formula & space group & theory & result \\
\hline
monoclinic PaMnO$_{5}$ & #15 & r²SCAN & ρλ figure of merit along the worst transport axis 72.4 ×10⁻¹⁶ Ω m²; transport spin polarization 100 % \\
monoclinic TaTi$_{2}$HfN$_{4}$ & #10 & r²SCAN & ρλ figure of merit along the worst transport axis 7.35 ×10⁻¹⁶ Ω m² \\
Y2Ni3Ga6 & P-62m & r²SCAN & ρλ figure of merit along the worst transport axis 25.8 ×10⁻¹⁶ Ω m² \\
monoclinic Sn$_{2}$Co$_{2}$La & #12 & r²SCAN & ρλ figure of merit along the worst transport axis 59.9 ×10⁻¹⁶ Ω m² \\